First-principles data

| crystal | system | method | remark | result |
|---|---|---|---|---|
| shorted MIM structure with TiN(001) plates and a (001)-oriented P4mm PbTiO₃ insulator | 17 cation planes thick, ending in PbO, rock-salt TiN strained to fit the film, abrupt single-domain model | r2SCAN+rVV10 | this method missed its lab check; the electrode is strained by up to 8.1%; carriers spilled into the film in r2SCAN+rVV10, so barriers and fields reflect a pinned band edge, not the interface; includes any change in the interface's bonding | n-type Schottky barrier for P away from the electrode relative to P toward it -0.06 eV; change in electron Schottky barrier height on polarization reversal, scaled to a thick film (P away from minus toward the electrode) -0.06 eV; effective screening length of the electrodes -0.003 Å |
| shorted parallel-plate capacitor made of (0001)-oriented WZ AlN and (001)-oriented, silicon-terminated CoSi₂ electrodes | abrupt single-domain model, 8 cation planes across the film, CoSi₂ (Fm-3m fluorite) lattice-matched to the film by strain | LDA on r2SCAN+rVV10 geometries | the same calculation in r2SCAN+rVV10 missed its lab check; an electrode reconstructed; includes any change in the interface's bonding | n-type Schottky barrier for P away from the electrode relative to P toward it -1.05 eV |
| a shorted capacitor of wurtzite GaN (0001) between O-ended IrO2(101) electrodes | 8 cation planes thick, rutile IrO2 strained to fit the film, single domain | PBEsol on r2SCAN+rVV10 geometries | the same calculation in r2SCAN+rVV10 missed its lab check; the electrode is strained by up to 5.6%; an interface reacted; includes any change in the interface's bonding | n-type Schottky barrier for P away from the electrode relative to P toward it -0.60 eV |
| zero-bias MIM junction of FE ZrO₂(001) (Pca2_1) with Rh(111) on both sides | 8 cation layers thick, fcc Rh strained to match the film, abrupt interfaces, single domain, polarization referenced to cubic fluorite | PBEsol with a finer k-mesh on r2SCAN+rVV10 geometries | the same calculation in r2SCAN+rVV10 missed its lab check; includes any change in the interface's bonding | n-type Schottky barrier for P away from the electrode relative to P toward it -0.34 eV |
| shorted parallel-plate capacitor made of (0001)-oriented WZ AlN and (111)-oriented, nitrogen-terminated VN electrodes | tFE = 8 cation layers, VN (rock salt) strained to the FE, abrupt interfaces, single domain | spin-polarized r2SCAN+rVV10 on geometries relaxed without spin | the same calculation in r2SCAN+rVV10 missed its lab check; the electrode is strained by up to 5.6%; an electrode reconstructed; includes any change in the interface's bonding | n-type Schottky barrier for P away from the electrode relative to P toward it -0.52 eV |
| ferroelectric Pca2_1 Hf₀.₅Zr₀.₅O₂(001) film sandwiched between C-terminated TaC(111) electrodes under short-circuit conditions | 8 cation planes thick, ordered alloy, rock-salt TaC strained to fit the film, single domain, polarization counted from cubic fluorite | TASK on r2SCAN+rVV10 geometries | the same calculation in r2SCAN+rVV10 missed its lab check; an electrode reconstructed; an interface reacted; includes any change in the interface's bonding | n-type Schottky barrier for P away from the electrode relative to P toward it -0.20 eV |
| polar tetragonal (P4mm) PbTiO₃(001) slab between the (001) faces of two short-circuited aluminum electrodes | 17 cation planes thick, ending in TiO2, fcc Al strained to fit the film, abrupt single-domain model | LDA on r2SCAN+rVV10 geometries | the same calculation in r2SCAN+rVV10 missed its lab check; sensitive to the k-mesh; carriers spilled into the film in r2SCAN+rVV10, so barriers and fields reflect a pinned band edge, not the interface; includes any change in the interface's bonding | n-type Schottky barrier for P away from the electrode relative to P toward it 0.18 eV |
| polar tetragonal (P4mm) PbTiO₃(001) slab between the (001) faces of two short-circuited vanadium electrodes | film: 17 cation layers, termination: TiO₂, electrodes: V (bcc) strained to the film, model: abrupt single-domain | RPBE on r2SCAN+rVV10 geometries | the same calculation in r2SCAN+rVV10 missed its lab check; the electrode is strained by up to 7.9%; sensitive to the k-mesh; carriers spilled into the film in r2SCAN+rVV10, so barriers and fields reflect a pinned band edge, not the interface; includes any change in the interface's bonding | n-type Schottky barrier for P away from the electrode relative to P toward it 0.30 eV |
| shorted SrRuO₃(001)/PbTiO₃(001)/SrRuO₃(001) MFM stack (tetragonal P4mm ferroelectric, SrO electrode termination) | 25 cation layers, TiO₂-terminated, cubic perovskite SrRuO₃ strained to match the film, abrupt interfaces, single domain | PBEsol on r2SCAN+rVV10 geometries | the same calculation in r2SCAN+rVV10 missed its lab check; sensitive to spin; carriers spilled into the film in r2SCAN+rVV10, so barriers and fields reflect a pinned band edge, not the interface; includes any change in the interface's bonding | n-type Schottky barrier for P away from the electrode relative to P toward it 1.67 eV |
| a shorted capacitor of polar (Pca21) HfO2 (111) between W-ended WN(0001) electrodes | 6 cation planes thick, NiAs-type WN strained to fit the film, abrupt single-domain model, polarization counted from cubic fluorite | TASK on r2SCAN+rVV10 geometries | the same calculation in r2SCAN+rVV10 missed its lab check; the electrode is strained by up to 5.0%; includes any change in the interface's bonding | n-type Schottky barrier for P away from the electrode relative to P toward it -0.77 eV |
| zero-bias MIM junction of FE ZrO₂(001) (Pca2_1) with V(110) on both sides | body-centred cubic V strained onto a film of 8 cation planes, atomically abrupt contacts, single-domain state, zero of polarisation at cubic fluorite | LDA on r2SCAN+rVV10 geometries | the same calculation in r2SCAN+rVV10 missed its lab check; a band edge is near the Fermi level in r2SCAN+rVV10, so carriers may spill into the film; includes any change in the interface's bonding | n-type Schottky barrier for P away from the electrode relative to P toward it 0.47 eV |
| short-circuited Ti(0001)/wurtzite GaN(0001)/Ti(0001) capacitor | 8 cation planes thick, hcp Ti strained to fit the film, single domain | r2SCAN+rVV10 | this method missed its lab check; an electrode reconstructed; an interface reacted; carriers spilled into the film in r2SCAN+rVV10, so barriers and fields reflect a pinned band edge, not the interface; includes any change in the interface's bonding | n-type Schottky barrier for P away from the electrode relative to P toward it -1.31 eV; change in electron Schottky barrier height on polarization reversal, scaled to a thick film (P away from minus toward the electrode) -1.24 eV; effective screening length of the electrodes -0.041 Å |